{"formula": "Sc2Au2Sn", "sg": "P4/mbm", "case": "r2SCAN structure", "xc": "r2SCAN + spin-orbit coupling + Boltzmann transport with a constant mean free path", "remark": "the same calculation in r2SCAN missed its lab check; so anisotropic that a polycrystal's value can lie far from the mean", "295 K Hall concentration (unsigned, from the mean Hall coefficient) [×10²² cm⁻³]": 2.36, "295 K Hall mobility per nm of MFP [cm²/(V s)]": 1.38}
{"formula": "(0001) surface of β-Si3N4 bearing 6.0 NH2 and 6.0 NH per square nanometer", "case": "band of the symmetric N-H stretch of hydrogen-bonded NH2 bonded to Si (one mode per cell) at the reacting site before the step N-MoF5* + NH3 → N-MoF4(NH2)* + HF (earlier: MoF6 binds at N-H and loses F as HF; one surface proton had also moved), 1.5 nm² cell", "xc": "rev-vdW-DF2", "remark": "not checked against measurements", "infrared intensity per cell for polarization perpendicular to the surface [km/mol]": 2.5}
{"formula": "hydrogenated amorphous silicon carbonitride (SiCN:H) with 39% H (modelled as Si36N22C28H54)", "case": "one H2 molecule, at one cell's lowest site, centred 2.4 Å from the nearest atom of the undisturbed glass, closest contact H to H 2.39 Å, at rest", "xc": "r2SCAN+rVV10", "remark": "the glass is a bond-switching model", "net Bader charge on the molecule [e]": -0.01, "bond distance within the molecule [Å]": 0.749, "greatest distance moved by any atom of the glass [Å]": 0.06, "glass strain energy [eV]": 0.00}
{"formula": "amorphous InGaZnO4", "case": "O atom (bonded to 1 Ga and 3 Zn; 3.39 Å from the defect) at interstitial H (charge -1; as H on metal; nearest metals Zn at 1.7 Å, In at 1.9 Å, Zn at 2.7 Å, In at 2.9 Å and Ga at 3.3 Å)", "xc": "DFT-r2SCAN", "remark": "such values missed their lab check; a learned potential made the glass; usually not the lowest form at this charge; includes a lasting rearrangement of the glass", "NQCC C_Q for ¹⁷O [MHz]": -2.63, "EFG tensor asymmetry": 0.46}